PBEsol ΔSCF on r²SCAN+rVV10 geometries gives an N atom (in C8H25N4Zr; bonded to H, 2 C and Zr; donating an H bond to O) of reacted Zr(NMe2)4 (turned into C8H25N4Zr (with H from the slab, on O)) on α-quartz SiO$_2$(0001) surface at a geminal hydroxyl coverage of 9.7 nm⁻² (coverage 0.70 × 10¹⁴ cm⁻²) (remark: its lab check passed, but had no case like this; other products may be lower) a N 1s BE (vs. E$_{vac}$ of the adsorbate-free surface, one-point calibration to experiment) of 405.21 eV.
HSE06 ΔSCF on r²SCAN+rVV10 geometries gives a surface N atom (bonded to 2 H and Si, and to Si of the adsorbate; donating an H bond to N; level with the adsorbate-free surface's top heavy atom) beside the adsorbed product of the step N-H* + N-Si(SiCl3)Cl2* → (N)2Si(SiCl3)Cl* + HCl (earlier: Si2Cl6 binds at N-H and loses Cl as HCl; SiCl3 = trichlorosilyl) on β-Si3N4(0001) with 6.0 NH2 and 6.0 NH per nm² (coverage 0.67 per nm²) (remark: its lab check passed, but had no case like this; the product may have lower forms) a N 1s BE (vs. E$_{vac}$ of the adsorbate-free surface, one-point calibration to experiment) of 402.68 eV and a N 1s BE shift from the substrate signal of 2.24 eV.
PBEsol ΔSCF on r²SCAN+rVV10 geometries predicts that an N atom (bonded to 2 C and Hf; one of 2 alike) of intact adsorbed Hf(NMe2)4 on bare monoclinic HfO2(-111) (coverage 0.76 per nm²) (remark: its lab check passed, but had no case like this) has a N 1s BE (vs. E$_{vac}$ of the adsorbate-free surface, one-point calibration to experiment) of 402.58 eV.